Simulation summary

Crystal  Case  Theory  Remark  Result
thermal ALD of HfN on Hf/N-terminated HfN(100) from Hf(N(CH3)2)3Cp, then H2, then NH3  doses: 10 Pa for 2 s then 100 Pa for 10 s then 100 Pa for 10 s, with 5 s purges  a mean-field microkinetic model on rev-vdW-DF2 (worse than guessing on published processes)  this model missed its lab check; the model lacks some of a nitride's states, so a lack of growth may be false; growth from the precursor alone may be false; the model has no sink for the precursor's carbon, so any that stays limits growth; saturation is unsure, as dense layers rebuild the surface; no growth of HfN, with solid C favoured; that may be false, as this functional puts deposition too far uphill  net Hf growth per cycle at 200 °C 0.0087 atoms/nm²; net N growth per cycle at 200 °C 0.012 atoms/nm²
HfSi growth by thermal ALD from sequential pulses of HfCl4 and SiH3N(CH3)2 on Si-terminated HfSi(210) (indexed with b < c < a)  doses: 10 Pa for 2 s then 100 Pa for 10 s, with 5 s purges  a mean-field microkinetic model on r2SCAN+rVV10//rev-vdW-DF2 (worse than guessing on published processes)  this model missed its lab check; saturation is unsure, as dense layers rebuild the surface; no growth of HfSi, with solid SiC favoured; that may be false, as this functional puts deposition too far uphill  net Hf growth per cycle at 100 °C 0.00 atoms/nm²; net Si growth per cycle at 100 °C 0.00 atoms/nm²; net Hf growth per cycle at 400 °C 0.00 atoms/nm²; net Si growth per cycle at 400 °C 0.00 atoms/nm²